DFT results

## Ag2Tl2GeTe4(101) slab (space group P2/c)
r2SCAN+rVV10 results
remark: perhaps lowered by a distortion
surface formation energy: 0.24 J/m^2

## FeCo5 (space group P-3m1), (10-12) surface
r2SCAN meta-GGA results
surface formation energy: 2.50 J/m^2

## ZnPt3Hf2(110) slab (space group P4mm)
r2SCAN meta-GGA results
surface formation energy: 1.51 J/m^2

## Fe5B3(103) slab (space group I4/mcm)
r2SCAN meta-GGA results
surface formation energy: 2.73 J/m^2